When a thin (100)-oriented layer of intermetallic Ni2AuZn (about 8 Å thick (on the ordered crystal's own axes), with Pt for the outermost Au) is calculated with hybrid DFT (HSE06) (remark: doubtful: the cells may be in different spin or electronic states, so their differences needn't come from the stated change), the work function is 4.62 eV.
When the (110) intermetallic Mo5Pt4 surface [No. 139] (11.8 Å film) is calculated with DFT (LDA), the work function is 4.52 eV.
We ran hybrid DFT (HSE06) on the (110) intermetallic Y4RuNi3 surface [No. 123] (9.5 Å film) and found that its work function is 3.25 eV.
We ran hybrid DFT (HSE06) on the (0001) intermetallic MgAg4Al2 surface [No. 166] (20.8 Å film) (remark: doubtful) and found that its work function is 3.83 eV.
We ran DFT-PBEsol on a thin (100)-oriented layer of intermetallic Cu8Al (about 8 Å thick ({110} on the underlying cubic axes), with Co for the outermost Cu) and found that its work function is 4.57 eV.
We ran DFT-PBEsol on the (110) surface of TiSnS2Se2 [Imm2] (5.1 Å film) (remark: doubtful) and found that its work function is 5.07 eV.
When the (0001) intermetallic TiCo3 surface [No. 194] (14.4 Å film) is calculated with DFT (r2SCAN) (remark: doubtful), the work function is 4.86 eV.
When the (010) Hf4NbC2N3 surface [No. 8] (9.0 Å film) is calculated with vdW-DF3-opt1, the work function is 2.99 eV.
We ran r2SCAN+rVV10 on the (010) surface of Ni3Sn2Sb2 (nickel tin antimonide) [No. 8] (10.1 Å film) and found that its work function is 4.68 eV.
We ran DFT (r2SCAN) on the (001) surface of Ac2Cu2O5 (actinium copper oxide) [No. 12] (9.8 Å film) and found that its work function is 2.34 eV.
We ran SG4 on the (110) intermetallic VRuGa surface [No. 107] (10.6 Å film) and found that its work function is 4.63 eV.
When the (111) surface of MnIr3 [Pm-3m] (4.4 Å film) is calculated with DFT (r2SCAN), the work function is 4.87 eV.
We ran DFT (r2SCAN) on the (100) surface of Pt8Ge [I4/mmm] (16.5 Å film) and found that its work function is 5.12 eV.
When the (001) intermetallic MnIr4 surface [No. 87] (7.6 Å film) is calculated with rev-vdW-DF2 (remark: not the ground state), the work function is 5.45 eV.
When the (010) intermetallic Mo6Ag surface [No. 69] (8.8 Å film) is calculated with BEEF-vdW, the work function is 4.69 eV.
When the (100) surface of SrMgZnGa2 [I-4m2] (6.5 Å film) is calculated with HSE12s, the work function is 3.48 eV.
When the (100) intermetallic Ni3Cu surface [No. 44] (4.9 Å film) is calculated with DFT (r2SCAN), the work function is 4.35 eV.
When a (10-10) film of Sc3RhCu2 (about 8 Å thick ({211} on the underlying cubic axes)) is calculated with hybrid DFT (HSE06), the work function is 3.41 eV.
When a thin (001)-oriented layer of HfZrCuSi4 (hafnium zirconium copper silicide) (about 7 Å thick (on the ordered crystal's own axes), with Ag for the outermost Cu) is calculated with DFT (r2SCAN), the work function is 4.31 eV.
When a thin (110)-oriented layer of intermetallic Y2NiIn (about 7 Å thick (on the ordered crystal's own axes)) is calculated with DFT (r2SCAN), the work function is 3.47 eV.
When the (100) intermetallic In3Ga2Sn2 surface [No. 12] (5.1 Å film) is calculated with hybrid DFT (HSE06), the work function is 4.14 eV.
When the (100) intermetallic BaMgGa3 surface [No. 119] (9.0 Å film) is calculated with hybrid DFT (HSE06), the work function is 3.42 eV.
We ran HSEsol on the (0001) intermetallic Au2CuZn4 surface [No. 166] (13.6 Å film) and found that its work function is 4.11 eV.
We ran hybrid DFT (HSE06) on the (110) intermetallic WIr2Al surface [No. 123] (6.0 Å film) and found that its work function is 4.91 eV.
We ran vdW-DF3-opt1 on the (001) intermetallic Mg5Pd6Sn surface [No. 10] (19.9 Å film) and found that its work function is 4.32 eV.
We ran rev-vdW-DF2 on a sheet of TiSn2TaS8 [P2/m] (3 layers) (remark: doubtful) and found that its work function is 5.94 eV.
When the (101) intermetallic Hf3Ru2Ir surface [No. 123] (9.2 Å film) is calculated with DFT-PBEsol, the work function is 3.65 eV.
We ran r2SCAN+SOC on the (110) intermetallic Ti3AuAl2 surface [No. 123] (8.0 Å film) and found that its work function is 4.16 eV.
We ran hybrid DFT (HSE06) on the (001) intermetallic Ta3Al surface [No. 63] (4.7 Å film) and found that its work function is 4.81 eV.
When the (110) intermetallic Ti3MoRh2 surface [No. 123] (8.8 Å film) is calculated with HSE12s, the work function is 4.34 eV.
We ran hybrid DFT (HSE06) on the (100) surface of AuAsTe [C2/m] (5.9 Å film) and found that its work function is 4.42 eV.
We ran hybrid DFT (HSE06) on a thin (101)-oriented layer of intermetallic V5W4Ru (about 9 Å thick ({510} on the underlying cubic axes), with Ta for the outermost V) and found that its work function is 3.81 eV.